DFT results

1. Sr2LaTaN4 [C2/m]: PBE length of lattice vector a 12.07 Å, b lattice parameter 3.449 Å, c lattice constant 6.232 Å, density 7.173 g/cc, average nearest-neighbour interatomic distance 2.304 Å, conventional unit cell angle β 100.5 degrees
2. Gd3TiSb5 [P63/mcm]: PBE+U length of lattice vector a 9.296 Å, c lattice constant 6.245 Å
3. MgZn5O6 [P3m1], under uniaxial strain of +1.5% in the [1-100] direction: PBEsol length of lattice vector a 3.278 Å, c lattice constant 15.52 Å, density 5.198 g/cc, average nearest-neighbour interatomic distance 1.976 Å, minimum first-shell coordination distance d_min of O 1.964 Å, longest center-to-vertex distance in the O coordination polyhedron 1.987 Å
4. CoNiGeSi [Pm]: LDA length of lattice vector a 5.194 Å, b lattice parameter 3.204 Å, c lattice constant 11.53 Å, density 7.558 g/cc, average nearest-neighbour interatomic distance 2.266 Å, conventional unit cell angle β 90.18 degrees
5. Ga4AlP5 [Imm2]: PBE length of lattice vector a 3.896 Å, b lattice parameter 19.46 Å, c lattice constant 5.501 Å, density 3.669 g/cc, average nearest-neighbour interatomic distance 2.381 Å, minimum first-shell coordination distance d_min of Al 2.379 Å
6. NaCl-type cupric oxide: rev-vdW-DF2 length of lattice vector a 4.215 Å, density 7.054 g/cc, average nearest-neighbour interatomic distance 2.108 Å, minimum Cu–neighbor distance d_min 2.108 Å; vs experimental value: CuO (monoclinic, C2/c): density 6.4 g/cm³ (298 K)
7. PbSnTe2 [Pmma], ε_biax = +0.5% in the (001) plane: r²SCAN length of lattice vector a 7.930 Å, b lattice parameter 4.504 Å, c lattice constant 7.700 Å, density 7.016 g/cc, average nearest-neighbour interatomic distance 3.233 Å, minimum first-shell coordination distance d_min of Sn 3.208 Å
8. Zn5S4Se [I-4m2], ε_biax = -1.2% in the (001) plane: r²SCAN length of lattice vector a 3.805 Å, c lattice constant 27.57 Å, density 4.445 g/cc, average nearest-neighbour interatomic distance 2.341 Å, minimum first-shell coordination distance d_min of Se 2.421 Å, longest center-to-vertex distance in the Se coordination polyhedron 2.421 Å
9. TaVF [Cm], ε_biax = +1% in the (001) plane: LDA length of lattice vector a 4.417 Å, b lattice parameter 3.089 Å, c lattice constant 5.784 Å, density 10.62 g/cc, average nearest-neighbour interatomic distance 2.111 Å, minimum first-shell coordination distance d_min of V 2.029 Å
10. TaNbRu2 [I4/mmm], at 2.5 GPa: PBE length of lattice vector a 4.312 Å, c lattice constant 6.802 Å, density 12.50 g/cc, average nearest-neighbour interatomic distance 2.746 Å, minimum first-shell coordination distance d_min of Nb 2.746 Å, longest center-to-vertex distance in the Nb coordination polyhedron 3.401 Å
11. SrAl6ZrO12 [C2], -1% biaxial strain in the (100) plane: PBE length of lattice vector a 10.58 Å, b lattice parameter 8.715 Å, c lattice constant 5.937 Å, density 3.579 g/cc, average nearest-neighbour interatomic distance 1.811 Å, minimum first-shell coordination distance d_min of Sr 2.390 Å
12. HfTa2TiSi4 [Pmm2]: PBE length of lattice vector a 3.021 Å, b lattice parameter 8.409 Å, c lattice constant 5.135 Å, density 8.916 g/cc, average nearest-neighbour interatomic distance 2.697 Å
13. Sc4Ir7Co [C2/m], under uniaxial strain of +2.4% in the [001] direction: PBEsol length of lattice vector a 8.772 Å, b lattice parameter 5.143 Å, c lattice constant 9.190 Å, density 13.62 g/cc, average nearest-neighbour interatomic distance 2.657 Å, minimum first-shell coordination distance d_min of Sc 2.926 Å
14. Ta2Nb4AsP5 [Cm], under uniaxial strain of -1% in the [001] direction: PBE length of lattice vector a 11.98 Å, b lattice parameter 3.365 Å, c lattice constant 10.03 Å, density 8.238 g/cc, average nearest-neighbour interatomic distance 2.543 Å, minimum first-shell coordination distance d_min of P 2.533 Å
15. CeAlSn [I41md]: PBEsol length of lattice vector a 4.352 Å, c lattice constant 15.76 Å, density 6.362 g/cc, average nearest-neighbour interatomic distance 2.823 Å, minimum first-shell coordination distance d_min of Ce 3.335 Å, longest center-to-vertex distance in the Ce coordination polyhedron 3.431 Å
16. beta-silicon nitride, under uniaxial strain of -0.5% in the [0001] direction: PBEsol length of lattice vector a 7.655 Å, c lattice constant 2.904 Å, density 3.161 g/cc, average nearest-neighbour interatomic distance 1.740 Å, minimum first-shell coordination distance d_min of Si 1.738 Å, longest center-to-vertex distance in the Si coordination polyhedron 1.746 Å; vs experimental value: unstrained Si3N4 (β, P63/m): a = 7.595, c = 2.902 Å (X-ray diffraction), density 3200 kg/m³